{"formula": "amorphous 2:1:1 indium-gallium-zinc oxide", "case": "Ga atom (neighbours O at 1.82, 1.83 and 1.90 Å; H at 1.59 Å; nearest metal Ga at 3.07 Å; 1.59 Å from the defect) at an O vacancy holding one H (charge -1; as H on metal; the missing O was bonded to 2 In and 1 Ga; nearest metals In at 1.9 Å, Ga at 2.1 Å, In at 2.3 Å, Zn at 2.7 Å and Zn at 3.2 Å)", "xc": "LAK ΔSCF on r2SCAN geometries", "remark": "not checked against measurements; a learned potential made the glass; it may ionize in a larger cell; metals trap two of the electrons, and in HSE06 such forms are almost never as stable as charge +1; without the cell's charged background, about 0.2 eV higher per unit of positive charge", "Ga 2p BE shift vs. mean Ga BE of the defect-free film [eV]": -0.34}
{"formula": "a-InGaZnO₄ model prepared by cooling at 3 K/ps", "case": "Ga atom (neighbours O at 1.86, 1.86, 2.10 and 2.12 Å; H at 1.61 Å; nearest metal Zn at 3.09 Å; 1.5 Å from the defect) at an O vacancy holding one H (charge +1; as H on metal; the missing O was bonded to 1 In and 2 Ga; nearest metals Ga at 1.5 Å, Ga at 2.0 Å, In at 2.5 Å, In at 3.2 Å and Ga at 3.6 Å)", "xc": "LAK ΔSCF on r2SCAN geometries", "remark": "not checked against measurements; a learned potential made the glass; includes a lasting rearrangement of the glass; without the cell's charged background, about 0.2 eV higher per unit of positive charge", "Ga 2p BE shift vs. mean Ga BE of the defect-free film [eV]": 0.48}
{"formula": "amorphous-phase Ga₂O₃", "case": "Ga atom (with a share of the trapped electrons; neighbours O at 1.90, 1.96 and 1.99 Å; nearest metal Ga at 2.49 Å; 1.62 Å from the defect) at an O vacancy (charge 0; the missing O was bonded to 3 Ga; nearest metals Ga at 1.6 Å, Ga at 1.6 Å, Ga at 3.0 Å, Ga at 3.1 Å and Ga at 3.8 Å)", "xc": "LAK ΔSCF on r2SCAN geometries", "remark": "not checked against measurements; a learned potential made the glass", "Ga 2p BE shift vs. mean Ga BE of the defect-free film [eV]": -0.10}
{"formula": "amorphous Al₂O₃ on an amorphous InGaZnO₄ substrate", "case": "Ga atom (bonded to 1 N at 1.89 Å and 4 O at 1.91 to 2.15 Å; bonded to the added N; 1.0 Å into the amorphous InGaZnO4 from the interface) at an O vacancy with added N (charge -1; 0.1 Å into the amorphous InGaZnO4 from the interface) in a stack", "xc": "HSE06 ΔSCF", "remark": "atoms' shifts narrowly missed their lab check; one small model of the interface; includes a wider rearrangement of the stack", "Ga 2p chemical shift from the average binding energy in the bulk-like region of the amorphous InGaZnO₄ in the absence of the defect [eV]": -0.34}